DFT results

NiZrSi2 (space group Pmc21), (100) biaxial strain, ε = +1% / r2SCAN / volume: 15 Å³/atom
ordered Sn0.25Ge0.25Si0.5S2 (space group P3) / r2SCAN / calculated smallest direct gap: 1.484 eV